r2SCAN+rVV10 run on amorphous HfAlOxNy (Hf:Al = 93:7, O:N = 50:50) (remark: a learned potential made the glass) finished: harmonic phonon specific heat at 100 K = 0.109 J g⁻¹ K⁻¹, harmonic phonon specific heat at 150 K = 0.158 J g⁻¹ K⁻¹, harmonic phonon specific heat at 200 K = 0.198 J g⁻¹ K⁻¹, harmonic phonon specific heat at 250 K = 0.228 J g⁻¹ K⁻¹, harmonic phonon specific heat at 300 K = 0.251 J g⁻¹ K⁻¹, harmonic phonon specific heat at 400 K = 0.280 J g⁻¹ K⁻¹
r2SCAN+rVV10 run on amorphous Sb₀.₅₉Te₀.₂₃Se₀.₁₈ (remark: a learned potential made the glass) finished: harmonic phonon specific heat at 500 K = 0.214 J g⁻¹ K⁻¹, harmonic phonon specific heat at 600 K = 0.215 J g⁻¹ K⁻¹
r2SCAN+rVV10 run on amorphous As5Te78S11Se6 (remark: a learned potential made the glass) finished: harmonic phonon specific heat at 100 K = 0.181 J g⁻¹ K⁻¹, harmonic phonon specific heat at 150 K = 0.201 J g⁻¹ K⁻¹, harmonic phonon specific heat at 200 K = 0.209 J g⁻¹ K⁻¹, harmonic phonon specific heat at 250 K = 0.214 J g⁻¹ K⁻¹, harmonic phonon specific heat at 300 K = 0.217 J g⁻¹ K⁻¹, harmonic phonon specific heat at 400 K = 0.220 J g⁻¹ K⁻¹
r2SCAN+rVV10 run on amorphous Zn₀.₇₈In₀.₁₄Sn₀.₀₈O₁.₁₅ (remark: a learned potential made the glass) finished: harmonic phonon specific heat at 100 K = 0.215 J g⁻¹ K⁻¹, harmonic phonon specific heat at 150 K = 0.305 J g⁻¹ K⁻¹, harmonic phonon specific heat at 200 K = 0.372 J g⁻¹ K⁻¹, harmonic phonon specific heat at 250 K = 0.420 J g⁻¹ K⁻¹, harmonic phonon specific heat at 300 K = 0.454 J g⁻¹ K⁻¹, harmonic phonon specific heat at 400 K = 0.495 J g⁻¹ K⁻¹
r2SCAN+rVV10 run on amorphous Ge₀.₂Te₀.₅₈S₀.₂₂ (remark: a learned potential made the glass) finished: harmonic phonon specific heat at 500 K = 0.256 J g⁻¹ K⁻¹, harmonic phonon specific heat at 600 K = 0.257 J g⁻¹ K⁻¹
DFT-r2SCAN run on amorphous Co₀.₆₄Nb₀.₁₄P₀.₂₂ (remark: a learned potential made the glass) finished: harmonic phonon specific heat at 500 K = 0.416 J g⁻¹ K⁻¹, harmonic phonon specific heat at 600 K = 0.421 J g⁻¹ K⁻¹
r2SCAN+rVV10 run on amorphous B₀.₆₉Mg₀.₂₁Si₀.₁O₁.₄₄₅ (remark: a learned potential made the glass) finished: harmonic phonon specific heat at 500 K = 1.17 J g⁻¹ K⁻¹, harmonic phonon specific heat at 600 K = 1.26 J g⁻¹ K⁻¹
r2SCAN+rVV10 run on amorphous Ge15Te50S35 (remark: a learned potential made the glass; the alloy has partly unmixed) finished: harmonic phonon specific heat at 100 K = 0.197 J g⁻¹ K⁻¹, harmonic phonon specific heat at 150 K = 0.232 J g⁻¹ K⁻¹, harmonic phonon specific heat at 200 K = 0.252 J g⁻¹ K⁻¹, harmonic phonon specific heat at 250 K = 0.264 J g⁻¹ K⁻¹, harmonic phonon specific heat at 300 K = 0.271 J g⁻¹ K⁻¹, harmonic phonon specific heat at 400 K = 0.279 J g⁻¹ K⁻¹
r2SCAN+rVV10 run on amorphous Zr₀.₅₈Hf₀.₂₇La₀.₁₅O₁.₉₂₅ (remark: a learned potential made the glass) finished: harmonic phonon specific heat at 100 K = 0.151 J g⁻¹ K⁻¹, harmonic phonon specific heat at 150 K = 0.230 J g⁻¹ K⁻¹, harmonic phonon specific heat at 200 K = 0.292 J g⁻¹ K⁻¹, harmonic phonon specific heat at 250 K = 0.336 J g⁻¹ K⁻¹, harmonic phonon specific heat at 300 K = 0.368 J g⁻¹ K⁻¹, harmonic phonon specific heat at 400 K = 0.408 J g⁻¹ K⁻¹
r2SCAN+rVV10 run on amorphous Sn69In24Al7 oxide (remark: a learned potential made the glass) finished: harmonic phonon specific heat at 100 K = 0.158 J g⁻¹ K⁻¹, harmonic phonon specific heat at 150 K = 0.236 J g⁻¹ K⁻¹, harmonic phonon specific heat at 200 K = 0.298 J g⁻¹ K⁻¹, harmonic phonon specific heat at 250 K = 0.345 J g⁻¹ K⁻¹, harmonic phonon specific heat at 300 K = 0.379 J g⁻¹ K⁻¹, harmonic phonon specific heat at 400 K = 0.423 J g⁻¹ K⁻¹
r2SCAN+rVV10 run on amorphous Hf₀.₆₂Al₀.₂₂Si₀.₀₈Zr₀.₀₈O₁.₈₉ (remark: a learned potential made the glass) finished: harmonic phonon specific heat at 500 K = 0.403 J g⁻¹ K⁻¹, harmonic phonon specific heat at 600 K = 0.419 J g⁻¹ K⁻¹
DFT-r2SCAN run on amorphous Zr₀.₅₁Al₀.₂₈Si₀.₂₁ (remark: a learned potential made the glass) finished: harmonic phonon specific heat at 100 K = 0.219 J g⁻¹ K⁻¹, harmonic phonon specific heat at 150 K = 0.297 J g⁻¹ K⁻¹, harmonic phonon specific heat at 200 K = 0.339 J g⁻¹ K⁻¹, harmonic phonon specific heat at 250 K = 0.363 J g⁻¹ K⁻¹, harmonic phonon specific heat at 300 K = 0.378 J g⁻¹ K⁻¹, harmonic phonon specific heat at 400 K = 0.394 J g⁻¹ K⁻¹
r2SCAN+rVV10 run on amorphous Hf39Zr36La25 oxide (remark: a learned potential made the glass) finished: harmonic phonon specific heat at 500 K = 0.389 J g⁻¹ K⁻¹, harmonic phonon specific heat at 600 K = 0.400 J g⁻¹ K⁻¹
r2SCAN+rVV10 run on amorphous Sb18Ge15Se67 (remark: a learned potential made the glass) finished: harmonic phonon specific heat at 100 K = 0.208 J g⁻¹ K⁻¹, harmonic phonon specific heat at 150 K = 0.245 J g⁻¹ K⁻¹, harmonic phonon specific heat at 200 K = 0.262 J g⁻¹ K⁻¹, harmonic phonon specific heat at 250 K = 0.272 J g⁻¹ K⁻¹, harmonic phonon specific heat at 300 K = 0.277 J g⁻¹ K⁻¹, harmonic phonon specific heat at 400 K = 0.283 J g⁻¹ K⁻¹
r2SCAN+rVV10 run on amorphous C78Si12N10 at 2.851 g/cm³ (remark: a learned potential made the glass; the alloy has partly unmixed) finished: harmonic phonon specific heat at 100 K = 0.118 J g⁻¹ K⁻¹, harmonic phonon specific heat at 150 K = 0.258 J g⁻¹ K⁻¹, harmonic phonon specific heat at 200 K = 0.414 J g⁻¹ K⁻¹, harmonic phonon specific heat at 250 K = 0.567 J g⁻¹ K⁻¹, harmonic phonon specific heat at 300 K = 0.711 J g⁻¹ K⁻¹, harmonic phonon specific heat at 400 K = 0.954 J g⁻¹ K⁻¹
r2SCAN+rVV10 run on amorphous Ta₀.₄₃Zr₀.₄₃Y₀.₁₄O₂.₁₄₅ (remark: a learned potential made the glass) finished: harmonic phonon specific heat at 100 K = 0.149 J g⁻¹ K⁻¹, harmonic phonon specific heat at 150 K = 0.225 J g⁻¹ K⁻¹, harmonic phonon specific heat at 200 K = 0.284 J g⁻¹ K⁻¹, harmonic phonon specific heat at 250 K = 0.327 J g⁻¹ K⁻¹, harmonic phonon specific heat at 300 K = 0.360 J g⁻¹ K⁻¹, harmonic phonon specific heat at 400 K = 0.401 J g⁻¹ K⁻¹
r2SCAN+rVV10 run on amorphous Bi₀.₆₃Nb₀.₂₅Al₀.₁₂O₁.₇₅ (remark: a learned potential made the glass) finished: harmonic phonon specific heat at 500 K = 0.334 J g⁻¹ K⁻¹, harmonic phonon specific heat at 600 K = 0.344 J g⁻¹ K⁻¹
r2SCAN+rVV10 run on amorphous As31Ge12Sb9Se48 (remark: a learned potential made the glass) finished: harmonic phonon specific heat at 100 K = 0.214 J g⁻¹ K⁻¹, harmonic phonon specific heat at 150 K = 0.256 J g⁻¹ K⁻¹, harmonic phonon specific heat at 200 K = 0.276 J g⁻¹ K⁻¹, harmonic phonon specific heat at 250 K = 0.287 J g⁻¹ K⁻¹, harmonic phonon specific heat at 300 K = 0.293 J g⁻¹ K⁻¹, harmonic phonon specific heat at 400 K = 0.300 J g⁻¹ K⁻¹
DFT-r2SCAN run on amorphous Co54Zr20Fe19B7 (remark: a learned potential made the glass) finished: harmonic phonon specific heat at 100 K = 0.226 J g⁻¹ K⁻¹, harmonic phonon specific heat at 150 K = 0.298 J g⁻¹ K⁻¹, harmonic phonon specific heat at 200 K = 0.336 J g⁻¹ K⁻¹, harmonic phonon specific heat at 250 K = 0.357 J g⁻¹ K⁻¹, harmonic phonon specific heat at 300 K = 0.370 J g⁻¹ K⁻¹, harmonic phonon specific heat at 400 K = 0.385 J g⁻¹ K⁻¹
r2SCAN+rVV10 run on amorphous In₀.₆₂Sn₀.₃₈O₁.₆₉ (remark: a learned potential made the glass) finished: harmonic phonon specific heat at 500 K = 0.423 J g⁻¹ K⁻¹, harmonic phonon specific heat at 600 K = 0.436 J g⁻¹ K⁻¹
r2SCAN+rVV10 run on amorphous As₀.₁₄Sb₀.₃₆Se₀.₅ (remark: a learned potential made the glass) finished: harmonic phonon specific heat at 100 K = 0.201 J g⁻¹ K⁻¹, harmonic phonon specific heat at 150 K = 0.232 J g⁻¹ K⁻¹, harmonic phonon specific heat at 200 K = 0.245 J g⁻¹ K⁻¹, harmonic phonon specific heat at 250 K = 0.252 J g⁻¹ K⁻¹, harmonic phonon specific heat at 300 K = 0.256 J g⁻¹ K⁻¹, harmonic phonon specific heat at 400 K = 0.260 J g⁻¹ K⁻¹
r2SCAN+rVV10 run on amorphous Ag₀.₁₅Te₀.₂₅Se₀.₆ (remark: a learned potential made the glass) finished: harmonic phonon specific heat at 500 K = 0.258 J g⁻¹ K⁻¹, harmonic phonon specific heat at 600 K = 0.259 J g⁻¹ K⁻¹
r2SCAN+rVV10 run on amorphous Hf₀.₇₉Ti₀.₁₂Zr₀.₀₉O₂ (remark: a learned potential made the glass) finished: harmonic phonon specific heat at 500 K = 0.357 J g⁻¹ K⁻¹, harmonic phonon specific heat at 600 K = 0.369 J g⁻¹ K⁻¹
DFT-r2SCAN run on amorphous Fe64P20Ta16 (remark: a learned potential made the glass) finished: harmonic phonon specific heat at 100 K = 0.189 J g⁻¹ K⁻¹, harmonic phonon specific heat at 150 K = 0.252 J g⁻¹ K⁻¹, harmonic phonon specific heat at 200 K = 0.287 J g⁻¹ K⁻¹, harmonic phonon specific heat at 250 K = 0.307 J g⁻¹ K⁻¹, harmonic phonon specific heat at 300 K = 0.319 J g⁻¹ K⁻¹, harmonic phonon specific heat at 400 K = 0.333 J g⁻¹ K⁻¹
r2SCAN+rVV10 run on amorphous SiMgBOxNy (Si:Mg:B = 61:23:16, O:N = 53:47) (remark: a learned potential made the glass) finished: harmonic phonon specific heat at 100 K = 0.228 J g⁻¹ K⁻¹, harmonic phonon specific heat at 150 K = 0.393 J g⁻¹ K⁻¹, harmonic phonon specific heat at 200 K = 0.539 J g⁻¹ K⁻¹, harmonic phonon specific heat at 250 K = 0.662 J g⁻¹ K⁻¹, harmonic phonon specific heat at 300 K = 0.765 J g⁻¹ K⁻¹, harmonic phonon specific heat at 400 K = 0.920 J g⁻¹ K⁻¹
DFT-r2SCAN run on amorphous Fe43Co32B25 (remark: a learned potential made the glass) finished: harmonic phonon specific heat at 500 K = 0.515 J g⁻¹ K⁻¹, harmonic phonon specific heat at 600 K = 0.525 J g⁻¹ K⁻¹
r2SCAN+rVV10 run on amorphous Hf49Al29Zr22 oxynitride with 45% N (remark: a learned potential made the glass) finished: harmonic phonon specific heat at 500 K = 0.397 J g⁻¹ K⁻¹, harmonic phonon specific heat at 600 K = 0.413 J g⁻¹ K⁻¹
r2SCAN+rVV10 run on amorphous silicon-carbon (60 at.% Si and 40 at.% C, density 2.266 g/cm³) (remark: a learned potential made the glass) finished: harmonic phonon specific heat at 100 K = 0.217 J g⁻¹ K⁻¹, harmonic phonon specific heat at 150 K = 0.395 J g⁻¹ K⁻¹, harmonic phonon specific heat at 200 K = 0.548 J g⁻¹ K⁻¹, harmonic phonon specific heat at 250 K = 0.670 J g⁻¹ K⁻¹, harmonic phonon specific heat at 300 K = 0.765 J g⁻¹ K⁻¹, harmonic phonon specific heat at 400 K = 0.894 J g⁻¹ K⁻¹
r2SCAN+rVV10 run on amorphous Zr57Ba33Ti10 oxide (remark: a learned potential made the glass) finished: harmonic phonon specific heat at 100 K = 0.187 J g⁻¹ K⁻¹, harmonic phonon specific heat at 150 K = 0.270 J g⁻¹ K⁻¹, harmonic phonon specific heat at 200 K = 0.332 J g⁻¹ K⁻¹, harmonic phonon specific heat at 250 K = 0.376 J g⁻¹ K⁻¹, harmonic phonon specific heat at 300 K = 0.408 J g⁻¹ K⁻¹, harmonic phonon specific heat at 400 K = 0.448 J g⁻¹ K⁻¹
r2SCAN+rVV10 run on amorphous In₀.₇Si₀.₂₁Zn₀.₀₉O₁.₅₆ (remark: a learned potential made the glass) finished: harmonic phonon specific heat at 500 K = 0.480 J g⁻¹ K⁻¹, harmonic phonon specific heat at 600 K = 0.498 J g⁻¹ K⁻¹
DFT-r2SCAN run on amorphous Fe₀.₆₇Hf₀.₁₃Si₀.₂ (remark: a learned potential made the glass) finished: harmonic phonon specific heat at 100 K = 0.196 J g⁻¹ K⁻¹, harmonic phonon specific heat at 150 K = 0.267 J g⁻¹ K⁻¹, harmonic phonon specific heat at 200 K = 0.305 J g⁻¹ K⁻¹, harmonic phonon specific heat at 250 K = 0.328 J g⁻¹ K⁻¹, harmonic phonon specific heat at 300 K = 0.341 J g⁻¹ K⁻¹, harmonic phonon specific heat at 400 K = 0.356 J g⁻¹ K⁻¹
r2SCAN+rVV10 run on amorphous Si-N-H (32 at.% N and 6 at.% H, balance Si, density 2.383 g/cm³) (remark: a learned potential made the glass) finished: harmonic phonon specific heat at 500 K = 0.934 J g⁻¹ K⁻¹, harmonic phonon specific heat at 600 K = 0.983 J g⁻¹ K⁻¹